Computed values

[r2SCAN+rVV10] a-InGaZnO4 (6.9 OH/nm²), In atom (bonded to 3 N, and to O of the surface) of intact adsorbed In(NMe2)3, coverage = 0.86/nm2 (remark: one small patch, and a learned potential made the glass; the surface is metastable, as it has a lower form): length of the shortest indium–nitrogen bond = 2.09 Å, longest In–N bond length = 2.22 Å, indium–oxygen bond distance to the surface = 2.09 Å, height along the surface normal, measured from the adsorbate-free slab's topmost heavy atom = 0.1 Å